Calculated properties

Task: estimate the r2SCAN result for UNi4Al (F-43m).
Answer: lattice parameter a 6.816 angstrom
As measured, it has a = 6.81 Å (UNi5 type (AuBe5 type), cubic, X-ray diffraction).